Calculated properties

At the PBE level, KTlCl4 (I41/a) shows a density of 3.20 g/cm^3, a formation energy ΔE_cp relative to the most competing phases of -38 meV/atom and a cohesive energy (E_coh) of 2.62 eV/atom.